First-principles data

We ran DFT-HSE06 on a (0001) slab of Hf2Se (about 12 Å thick, with tin in place of the outermost hafnium) and found that its work function is 3.19 eV.
We ran r²SCAN-L on ScBiS2 (C2/c) and found that its formation energy per atom is -1.40 eV/atom.
We ran PET-MAD-S 1.6 (machine-learned potential) on Cs2Li3At5 (No. 12) (remark: doubtful: it relaxed to a cell whose proportions differ from the given one's by over 8%) and found that its formation energy per atom is -1.45 eV/atom.
When the (110) surface of Ba3Mg2 (P4/mmm) (6.0 Å film) is calculated with DFT-PBEsol, the surface energy per unit area is 0.41 J m⁻².
When the (100) surface of TaNb2Ru5 (Pbam) (13.5 Å film) is calculated with DFT-r2SCAN, the mean nearest-neighbor separation is 2.574 Å, the z_max − z_min of the slab's atomic positions is 12.41 Å and the shortest interatomic contact is 2.414 Å.
When SrCu2O3 (Cmmm) is calculated with HISS, the electronic density of states near the Fermi level (within about 0.4 eV) is 0.234 states/eV per atom.
We ran DFT-HSE06 on Ti incorporated on the Nb sublattice in NbW3Mo2C3 (No. 156) (substituted fraction x = 1/4) and found that its substitution energy is -0.69 eV.
When Al4NP3 (Cm) is calculated with PET-MAD-S 1.6 (machine-learned potential), the formation energy per atom is -0.76 eV/atom.
We ran DFT (LDA) on Mg24B47C (R32) and found that its electronic density of states near the Fermi level (within about 0.4 eV) is 0.217 states/eV per atom.
We ran MS1 on a (110) slab of MoRu3Si2 (thickness ≈ 8 Å, indices referred to the ordered cell) and found that its calculated bandgap energy is 0.00 eV.
When Mg substituting for Ti in B11 TiAg (P4/nmm) (1 in 16) is calculated with DFT-PBEsol (remark: doubtful), the substitution energy is 0.76 eV.
When SrRu2IrGa4 (No. 166) is calculated with DFT-PBEsol, the electronic density of states near the Fermi level (within about 0.4 eV) is 0.519 states/eV per atom.
We ran DFT-HSE06 on In substituting for Sn in SnGeSeTe (Cc) (1 in 8) and found that its calculated occupied-unoccupied gap is 0.000 eV.
When Se incorporated on the O sublattice (next to 4 Sr) in Sr2Ru2O7 (No. 141) (substituted fraction x = 1/28) is calculated with DFT-PBEsol (remark: doubtful), the cell length a is 7.399 Å, the lattice parameter c is 10.35 Å, the mean dopant-site bond length (CN = 4) is 2.223 Å and the volumetric strain based on volume per atom is 2.171 %.
We ran DFT-r2SCAN on Ca4Bi2AsPO12 (No. 8) and found that its compression modulus is 72 GPa.
We ran r²SCAN+D3(BJ) on a 2D slab of SiBiTe3 (No. 148) (1L nanosheet) and found that its CBM depth below vacuum is 3.76 eV.